Simulation summary

WMn4Ru in F-43m, Mo substituting for W, 1 in 4; BLYP (remark: doubtful: the average over energy may be far from the value at the Fermi level itself, and can even change the other way); electronic density of states near the Fermi level (within about 0.4 eV) 1.300 states/eV per atom
Ta4FePt in P4/mcc; r2SCAN; electronic density of states near the Fermi level (within about 0.4 eV) 0.856 states/eV per atom
rhombohedral SrPd$_2$In in R-3m, neutral palladium-site vacancy, 32-atom cell; r2SCAN; mean radial displacement of the defect's first coordination shell (positive outward) -0.001 Å; largest host-atom relaxation distance 0.119 Å
tetragonal Ta$_2$WTiC$_4$ in I-4m2, (100) slab, 8.8 Å film; r2SCAN; nearest-neighbor distance averaged over all atoms 2.097 Å; slab thickness d between the centres of the outermost atoms 6.790 Å; minimum nearest-neighbour distance 1.963 Å
rhombohedral B$_5$P$_2$As$_2$Sb in R3m, bismuth dopant on an arsenic site (site 2 of 2), 1 in 6; B3LYP; calculated largest energy gap near the Fermi level 1.616 eV; calculated HOMO-LUMO gap 1.616 eV
Zr3IrNi2Zn3 in P-62m, (10-10) surface, 18.3 Å film; r2SCAN; surface energy 2.12 J/m2
tetragonal ScZrRh$_2$ in P4/mmm, hafnium dopant on a scandium site, 1 in 8; HSE06; energy of substitution 0.50 eV
cubic Mn$_2$As (dimanganese arsenide) in F-43m, (110) slab, 3.9 Å film; HSE06; calculated band gap 0.00 eV
orthorhombic MnCoPtNi in Pmmm, copper dopant on a platinum site, 1 in 8; r2SCAN; length of lattice vector a 3.647 Å; b 3.724 Å; lattice parameter c 3.757 Å; average distance from the impurity site to the 12 nearest atoms 2.593 Å; volume change per atom -0.986 %
B7P2As3Sb2 in R3m, N substituting for P (site 1 of 2), 1 in 6; r2SCAN; length of lattice vector a 3.411 Å; lattice parameter c 58.51 Å; average distance from the impurity site to the 4 nearest atoms 1.766 Å; volume change per atom -2.065 %
MgIr$_8$, slab cut parallel to the (110) plane, about 12 Å thick ({100} on the underlying cubic axes), with Co for the outermost Ir; r2SCAN; E$_{vac}$ − E$_F$ 4.11 eV
rhombohedral Cd$_3$HgZn$_3$S$_7$ in R3m, neutral cadmium-site vacancy (site 2 of 3), 42-atom cell; BEEF-vdW (remark: doubtful: the moment doesn't fit the electron count, so bands are partly filled on this k-mesh); total spin magnetic moment of the cell 1 μB; largest local magnetic moment (spin contribution) 0.177 μB
cubic MoZn$_3$ in Pm-3m, neutral antisite molybdenum on the zinc sublattice, 32-atom cell; PBEsol; electronic density of states near the Fermi level (within about 0.4 eV) 0.364 states/eV per atom
monoclinic LiCrS$_2$ in C2/m, neutral antisite chromium on the lithium sublattice, 32-atom cell; rMS-RPBEl; total spin magnetic moment of the cell 5.001 μB; largest local magnetic moment (spin contribution) 3.752 μB
monoclinic CrGaF$_4$ in C2/c, zinc dopant on a gallium site, 1 in 6; r2SCAN+rVV10 (remark: doubtful: it includes the strain energy of another functional's geometry); energy of substitution 0.87 eV
rhombohedral RuNi$_2$Cu$_2$ in R-3m, (10-11) slab, 8.8 Å film; LDA (remark: doubtful: it includes the strain energy of another functional's geometry); surface energy 2.60 J/m2
monoclinic Ga$_2$Te$_5$ (digallium pentatelluride) in C2/m; LDA (remark: doubtful: it includes the strain energy of another functional's geometry); formation enthalpy -0.19 eV/atom
tetragonal Ru$_4$Ir$_5$ in I4/mmm, neutral iridium-site vacancy (next to 6 Ir and 6 Ru), 27-atom cell; PBEsol; electronic density of states near the Fermi level (within about 0.4 eV) 0.983 states/eV per atom
TiAl3-type Pd$_3$In in I4/mmm, scandium dopant on a palladium site (site 2 of 2), 1 in 24; optPBE-vdW (remark: doubtful: it includes the strain energy of another functional's geometry); energy of substitution -1.47 eV
monoclinic Nb$_3$Rh$_7$ in C2/m, (100) slab, 20.6 Å film; SevenNet-0 (machine-learned potential); surface energy 2.09 J/m2
ZrTi3NbN5 in R3m; PBEsol; electronic density of states near the Fermi level (within about 0.4 eV) 0.402 states/eV per atom
HfSiGe5C7 in Cm; r2SCAN; electron effective mass 0.40 m_e
tetragonal Ti$_2$PdCu$_2$ in P4/nmm, (110) slab, 4.5 Å film; HSEsol; electronic density of states near the Fermi level (within about 0.2 eV) 0.557 states/eV per atom
monoclinic ZrS$_3$ (zirconium trisulfide) in P2$_1$/m, aluminum dopant on a sulfur site (site 2 of 3), 1 in 36; rVV10; length of lattice vector a 5.184 Å; b 3.658 Å; lattice parameter c 9.004 Å; average nearest-neighbor distance at the doped site 2.188 Å; volume change per atom -0.567 %
trigonal BaBeAsH in P3m1; HSE06; length of lattice vector a 4.110 Å; lattice parameter c 4.989 Å; ρ$_{calc}$ 5.056 g/cm³; nearest-neighbor distance averaged over all atoms 1.950 Å; As–neighbour distance averaged over the 3 closest atoms 2.412 Å
tetragonal Ta$_5$Mo in P4/mmm, (110) slab, 9.2 Å film; EAM (force field); surface energy 2.02 J/m2
monoclinic Ag$_5$F$_3$Br$_2$ in C2/m; r2SCAN; Debye temperature derived from elastic moduli 102.4 K
rhombohedral Pd$_3$Te$_8$ in R-3, neutral palladium-site vacancy, 33-atom cell, Pd-rich; optPBE-vdW (remark: doubtful: it includes the strain energy of another functional's geometry); defect formation energy 1.21 eV
cubic CrMn$_2$Ni in Fm-3m; MEAM (force field); bulk modulus B$_0$ 160 GPa
monoclinic Au$_4$Cu$_2$Li$_2$Zn in C2/m; r2SCAN+SOC; calculated band gap 0.00 eV
orthorhombic CoNi$_3$Al$_4$ in Pmmm, tin dopant on an aluminum site (next to 4 Co and 4 Ni), 1 in 16; HSE12s; electronic density of states near the Fermi level (within about 0.4 eV) 0.163 states/eV per atom; spin polarization P close to the Fermi level 12.48 %; total spin magnetic moment of the cell 10.33 μB; largest local magnetic moment (spin contribution) 1.639 μB
PbCl2-type calcium fluoride, neutral hydrogen interstitial, 24-atom cell; HSE12s; calculated largest energy gap near the Fermi level 4.853 eV; calculated HOMO-LUMO gap 4.853 eV; total spin magnetic moment of the cell 1 μB; largest local magnetic moment (spin contribution) 0.381 μB; vs experiment: undoped CaF2 (Fm-3m): band gap 12.1 eV (bulk)